MnP-type palladium monosilicide
functional: r2SCAN meta-GGA
density ρ: 7.56 g cm⁻³
signed distance to the hull of all other phases (positive above): 2 meV atom⁻¹
cohesive energy: 4.89 eV atom⁻¹
density of states at the Fermi level: 0.25 per eV per atom
experiment: density = 7.693 g/cm³ (MnP type, X-ray density)

Y4Zr3O12 (space group P-1, #2)
functional: r2SCAN meta-GGA
bulk elastic modulus: 169 GPa

La2AgTiO6 (space group P21/c, #14)
functional: HSE06 hybrid DFT
site magnetic moment (max.): 0.41 Bohr magnetons
spontaneous magnetization: 0.00 T

Y2NiBi4 (space group P-4m2, #115)
functional: r2SCAN+rVV10
density ρ: 9.54 g cm⁻³
cohesive energy: 4.02 eV atom⁻¹
density of states at the Fermi level: 0.428 per eV per atom

ZnSnSb2 (zinc tin antimonide) (space group P-42c, #112)
functional: G0W0 from HSE06 with spin-orbit coupling
E_inv (G0W0, negative for inverted bands): 0.15 eV
energy margin of the topological classification (G0W0): 0.15 eV

BaZrF6 (barium hexafluorozirconate) (space group Fm-3m, #225), (100)-oriented surface
functional: r2SCAN meta-GGA
ionisation energy: 9.3 eV

CuSc2TaN4 (space group Cm, #8)
functional: r2SCAN meta-GGA
ΔEf: -1.4 eV atom⁻¹

Mg2RhPt (space group Fm-3m, #225)
functional: r2SCAN meta-GGA
density ρ: 9.61 g cm⁻³
cohesive energy: 4.37 eV atom⁻¹
density of states at the Fermi level: 0.334 per eV per atom

Ag3B7O13Cl (space group F-43c, #219)
functional: r2SCAN meta-GGA
site magnetic moment (max.): 0.50 Bohr magnetons
spontaneous magnetization: 0.00 T
E(lowest non-FM order) − E(FM): -29 meV per magnetic atom

Nb5CrC5 (space group Cm, #8)
functional: r2SCAN meta-GGA
shear elastic modulus: 157 GPa
E: 387 GPa

NdMn2Ge2 (space group I4/mmm, #139)
functional: r2SCAN meta-GGA
remark: 4f moments left out
magnetization M: 0.0 μB/atom
experiment: saturation moment per atom = 1.2 μB (ThCr2Si2 type, powder, 4.2 K, at 20 kOe, Faraday method)

Cu3FeRh4O9 (space group P1)
functional: r2SCAN+U
remark: the magnetic order is undecided
magnetization M: 0.3 μB/atom